Simulation summary

Crystal, Symmetry, System, Theory, E_vac − E_CBM [eV]
(010)-oriented MgHgZnS3 surface, Imm2, film thickness 8.0 Å, r2SCAN meta-GGA, 4.09
(100)-oriented Hg5S2Se2Te surface, I-4m2, film thickness 8.7 Å, DFT-LDA, 4.83